DFT results

LaInTeO6 (P-31c) by r2SCAN meta-GGA => volume 14.4 Å³/atom
LaFe2AsN (Cmcm, orthorhombic) by r2SCAN meta-GGA => volume 15.5 Å³/atom
La2YThN4 (R-3m, rhombohedral) by r2SCAN meta-GGA => volume 17.3 Å³/atom
LiMg2AgAs2 (I-42d, tetragonal) by r2SCAN+rVV10 => volume 19.8 Å³/atom
V12N13 (P-6m2, hexagonal) by r2SCAN meta-GGA => volume 8.5 Å³/atom
anti-K2NiF4-type Sr4Sb2O by r2SCAN+rVV10 => volume 30.3 Å³/atom
CsSc21B24Sb6N6 (P-62m, hexagonal) by r2SCAN meta-GGA => volume 14.0 Å³/atom
MnFe2B3 (Cmcm, orthorhombic) by r2SCAN meta-GGA => volume 8.2 Å³/atom